First-principles data

With r2SCAN+rVV10, we obtain for polar o-ZrO$_2$ with 6.25% of the cations replaced by Gd and 1.56% of the O sites left vacant as compensation ((001) film, equibiaxial strain 0%, one SQS realization, cell contents Zr$_{30}$Gd$_2$O$_{63}$) an average Born effective charge of Gd of 4.06 e, an average Born effective charge of Zr of 5.35 e and an average Born effective charge of O of -2.68 e.

With r2SCAN+rVV10, we obtain for polar o-HfO$_2$ with 6.25% of the cations replaced by Gd and 1.56% of the O sites left vacant as compensation ((111) film, equibiaxial strain -1%, one SQS realization, cell contents Hf$_{30}$Gd$_2$O$_{63}$) an average Born effective charge of Gd of 4.03 e, an average Born effective charge of Hf of 5.17 e and an average Born effective charge of O of -2.59 e.

Calculations on polar Pca2₁ HfO$_2$ with cation-site Gd and anion-site F fractions of 6.25% and 3.12% respectively (fully relaxed, single Hf$_{30}$Gd$_2$O$_{62}$F$_2$ SQS) with r2SCAN+rVV10 yield an average Born effective charge of Gd of 4.04 e, an average Born effective charge of Hf of 5.18 e, an average Born effective charge of O of -2.58 e and an average Born effective charge of F of -1.56 e.

Calculations on Gd,Nb-codoped polar orthorhombic ZrO$_2$ (Pca2₁) with 6.25% Gd and 6.25% Nb on the cation sites (fully relaxed, single Zr$_{28}$Gd$_2$Nb$_2$O$_{64}$ SQS) with r2SCAN+rVV10 yield an average Born effective charge of Gd of 4.09 e, an average Born effective charge of Zr of 5.40 e, an average Born effective charge of Nb of 6.27 e and an average Born effective charge of O of -2.68 e.

Calculations on HfO$_2$ (polar orthorhombic, Pca2_1) co-doped with Gd on 12.5% and Ti on 6.25% of cation sites, with charge-compensating vacancies on 3.12% of the O sublattice (fully relaxed, single Hf$_{26}$Gd$_4$Ti$_2$O$_{62}$ SQS) with r2SCAN+rVV10 (remark: the polar phase is strongly distorted) yield an average Born effective charge of Gd of 4.06 e, an average Born effective charge of Hf of 5.18 e, an average Born effective charge of Ti of 4.83 e and an average Born effective charge of O of -2.59 e.

With r2SCAN+rVV10, we obtain for (Gd, Ta) co-doped monoclinic Hf$_{0.5}$Zr$_{0.5}$O$_2$ (P21/c) with 3.12% Gd and 3.12% Ta on the cation sites (fully relaxed, single Hf$_{15}$Zr$_{15}$GdTaO$_{64}$ SQS) an average Born effective charge of Gd of 3.99 e, an average Born effective charge of Hf of 5.20 e, an average Born effective charge of Zr of 5.26 e, an average Born effective charge of Ta of 6.24 e and an average Born effective charge of O of -2.61 e.

Calculations on t-phase HfO$_2$ (space group P42/nmc) with 6.25 cation% Gd and 6.25 cation% Nb (fully relaxed, single Hf$_{28}$Gd$_2$Nb$_2$O$_{64}$ SQS) with r2SCAN+rVV10 (remark: the tetragonal cell is distorted, and is tetragonal only on average) yield an average Born effective charge of Gd of 4.06 e, an average Born effective charge of Hf of 5.28 e, an average Born effective charge of Nb of 5.97 e and an average Born effective charge of O of -2.62 e.

Calculations on monoclinic (P21/c) HfO2 with Gd on 3.12% of the cation sites, Sc on 3.12% of the cation sites and compensating vacancies on 1.56% of the O sites (stress-free, one quasi-random Hf30GdScO63 cell) with r2SCAN+rVV10 yield an average Born effective charge of Gd of 3.97 e, an average Born effective charge of Hf of 5.11 e, an average Born effective charge of Sc of 3.77 e and an average Born effective charge of O of -2.56 e.

Calculations on charge-compensated Gd-doped tetragonal ZrO$_2$ (P42/nmc) with Gd on 12.5% of cation sites and vacancies on 3.12% of O sites (epitaxially strained to the (111) plane of the polar phase at +2% biaxial strain, in its own lowest-energy orientation, single Zr$_{28}$Gd$_4$O$_{62}$ SQS) with r2SCAN+rVV10 (remark: the tetragonal cell is distorted, and is tetragonal only on average) yield an average Born effective charge of Gd of 4.03 e, an average Born effective charge of Zr of 5.34 e and an average Born effective charge of O of -2.67 e.

With r2SCAN+rVV10, we obtain for O-deficient, Gd-doped monoclinic Hf$_{0.5}$Zr$_{0.5}$O$_2$ (P21/c), 12.5% of cation sites holding Gd and 3.12% of O sites empty for charge neutrality (epitaxially strained to the (001) plane of the polar phase at +2% biaxial strain, in its own lowest-energy orientation, single Hf$_{14}$Zr$_{14}$Gd$_4$O$_{62}$ SQS) an average Born effective charge of Gd of 3.99 e, an average Born effective charge of Hf of 5.12 e, an average Born effective charge of Zr of 5.19 e and an average Born effective charge of O of -2.59 e.

Calculations on polar o-ZrO$_2$ with 12.5% of the cations replaced by Gd and 3.12% of the O sites left vacant as compensation (fully relaxed, single Zr$_{28}$Gd$_4$O$_{62}$ SQS) with r2SCAN+rVV10 (remark: a more distorted form of the stress-free polar phase is lower) yield an average Born effective charge of Gd of 4.05 e, an average Born effective charge of Zr of 5.30 e and an average Born effective charge of O of -2.65 e.

With r2SCAN+rVV10, we obtain for Gd,Ti-codoped t-ZrO$_2$ (P42/nmc) with 6.25% Gd and 3.12% Ti on the cation sublattice and 1.56% of O sites vacant for charge compensation (fully relaxed, single Zr$_{29}$Gd$_2$TiO$_{63}$ SQS) an average Born effective charge of Gd of 4.09 e, an average Born effective charge of Zr of 5.42 e, an average Born effective charge of Ti of 4.93 e and an average Born effective charge of O of -2.70 e.